Computed values

| Compound | System | Functional | Remark | TS energy vs. gas-phase reactant [eV] |
|---|---|---|---|---|
| MoBr4* → MoBr3* + Br* on Mo(110) already carrying 8.0 × 10¹⁴ N adatoms/cm² | A = 1.12 nm² | r²SCAN+rVV10//rev-vdW-DF2 | the same calculation in rev-vdW-DF2 missed its lab check on clean surfaces' barriers; the saddle has no imaginary mode on a rigid slab; the layer rearranges into a higher form than its reference, and a lower one may exist | -3.00 |
| SiCl3F* → SiCl3* + F* on Ni/Si-terminated NiSi(111) | - | RPBE//rev-vdW-DF2 | the path may rise further; only an estimate, as no saddle converged | 1.57 |
| the reaction Ru(C6H6)(chd)* → Ru(cyclo[CH2CHCHCHCHCH])(C6H6)* + H* on Ru(0001) precovered with 7.5 NH per nm² | 1.59 nm² cell, chd: 1,3-cyclohexadiene | r²SCAN+rVV10//rev-vdW-DF2 | the same calculation in rev-vdW-DF2 missed its lab check on clean surfaces' barriers; any barrier to entering the layer is left out | -0.24 |
| Me-amd* + SiH3* formation from SiH3N(C(CH3)(NCH3))(CH3)* on a (111)-oriented Rh surface | Me-amd: N,N'-dimethylacetamidinate | optB88-vdW//rev-vdW-DF2 | the same calculation in rev-vdW-DF2 missed its lab check; it probably has a faster way to split; only an estimate, as no saddle converged; a reactant or product has no intact minimum | -0.65 |
| splitting of surface-bound MoF6 into adsorbed MoF5 and one fluorine adatom on the silicon-terminated (112) face of tetragonal MoSi2 precovered with 7.3 hydrogen atoms per square nanometer | A = 1.24 nm² | optB88-vdW//rev-vdW-DF2 | the same calculation in rev-vdW-DF2 missed its lab check on clean surfaces' barriers; the surface itself rearranges; the layer rearranges into a higher form than its reference, and a lower one may exist; the saddle is mainly another motion than the bond's breaking | -1.84 |
| elementary step SiH(CH3)3* + * → SiH(CH3)2* + CH3* on Ir(111) | - | RPBE//rev-vdW-DF2 | it probably has a faster way to split | 1.71 |